First-principles data

We ran HSE06 on Tl2Ni2TeO6 (C2/m) and found that its calculated least direct gap is 2.24 eV and its calculated band gap with spin-orbit coupling is 1.73 eV. We ran r2SCAN on the calcium yttrium copper silicide CaYCu4Si4 (P4/mmm) and found that its states at the Fermi level is 0.24 per eV per atom. When the Mg-Pd-Sn compound Mg4Pd5Sn4 (R3m) is calculated with r2SCAN (remark: metallic, and in good metals electrons carry most of the heat), the bulk over shear modulus is 2.74, the longitudinal sound speed is 4.42 km/s, the transverse sound speed is 2.19 km/s, the mean sound speed is 2.46 km/s, the Debye temperature is 272 K and the minimum lattice thermal conductivity is 0.67 W/(m K). When the Y-Co-Ga compound Y3CoGa5 (P-62m) is calculated with r2SCAN (remark: metallic, and in good metals electrons carry most of the heat), the bulk over shear modulus is 1.43, the longitudinal sound speed is 5.17 km/s, the transverse sound speed is 3.11 km/s, the mean sound speed is 3.44 km/s, the Debye temperature is 383 K and the minimum lattice thermal conductivity is 0.89 W/(m K). When Na4Ca2GeAs4 (Cc) is calculated with r2SCAN+rVV10, the electrons per atom (filled shells, Ge 4s) is 1.3, the band centre from the valence band top (filled shells, Ge 4s) is -9.42 eV, the electrons per atom (filled shells, Ge 4p) is 2.6, the electrons per atom (filled shells, As 4s) is 1.7, the band centre from the valence band top (filled shells, As 4s) is -9.82 eV and the electrons per atom (filled shells, As 4p) is 4.5. When Co4Al11 (P-1) is calculated with r2SCAN, the electrons per atom (filled shells, Co 3d) is 8.1, the band centre from the Fermi level (filled shells, Co 3d) is -2.03 eV, the electrons per atom (filled shells, Al 3p) is 2.2 and the band centre from the Fermi level (filled shells, Al 3p) is -4.54 eV. When the gold antimonide AuSb4 (P2_1/c) is calculated with r2SCAN+rVV10, the mean interband ε2 from 800 to 2500 nm is 36. We ran r2SCAN+U on the sodium cobalt fluoride Na2CoF4 (Pbam) and found that its electrons per atom (filled shells, Co 3d) is 7.1, its band centre from the valence band top (filled shells, Co 3d) is -2.17 eV, its electrons per atom (filled shells, F 2p) is 5.8 and its band centre from the valence band top (filled shells, F 2p) is -3.66 eV. We ran r2SCAN+rVV10 on the thallium bismuth chromium sulfide Tl3Bi2CrS6 (C2/m) and found that its electron density of states mass is 1.7 m_e, its effective density of conduction states at 300 K is 5.6e+19 per cm³, its distance to the next conduction band of its spin is 0.13 eV, its hole mass is 0.73 m_e, its hole density of states mass is 0.74 m_e and its effective density of valence states at 300 K is 1.6e+19 per cm³. We ran r2SCAN on SrSbAsO6 (P312) and found that its electron density of states mass is 0.44 m_e, its effective density of conduction states at 300 K is 7.4e+18 per cm³, its distance to the next conduction band is 2.34 eV, its hole mass is 7.2 m_e, its hole density of states mass is 13 m_e and its effective density of valence states at 300 K is 1.2e+21 per cm³. We ran r2SCAN+U on K2CdNiF6 (Fm-3m) and found that its largest spin moment within a sphere is 1.74 μB. When Ni4BP (P4/mmm) is calculated with r2SCAN, the width of hyperbolic range is 0.00 eV and the mean interband ε2 from 800 to 2500 nm is 30. We ran r2SCAN on the Ca-Mg-Al compound Ca5Mg2Al (Pbam) and found that its volume is 32.6 Å³ per atom. When the Pd-Au-In compound PdAuIn2 (P-3m1) is calculated with r2SCAN, the electrons per atom (filled shells, Pd 4d) is 9.3, the band centre from the Fermi level (filled shells, Pd 4d) is -3.31 eV, the electrons per atom (filled shells, Au 5d) is 9.6, the band centre from the Fermi level (filled shells, Au 5d) is -5.06 eV, the electrons per atom (filled shells, In 5s) is 1.3 and the band centre from the Fermi level (filled shells, In 5s) is -5.36 eV. We ran r2SCAN+rVV10 on CsRbGeI4 (I4mm) and found that its electrons per atom (filled shells, Cs 5p) is 6.0, its band centre from the valence band top (filled shells, Cs 5p) is -8.36 eV, its electrons per atom (filled shells, Rb 4p) is 6.0, its band centre from the valence band top (filled shells, Rb 4p) is -11.19 eV, its electrons per atom (filled shells, Ge 4s) is 1.9 and its band centre from the valence band top (filled shells, Ge 4s) is -7.14 eV. When C15b LaMgNi4 is calculated with r2SCAN, the volume is 14.8 Å³ per atom.